crystal	space group	case	theory	result
(112̄0)-oriented Ti₄AlSiN₂ surface	P6̄m2, #187	7.4 Å thick	PET-MAD-S 1.6 (machine-learned potential)	E_surf 2.36 J/m²
WMoRuNi	Pmm2, #25	-	MGGAC	N(E) within ~0.4 eV of EF 0.944 states/eV per atom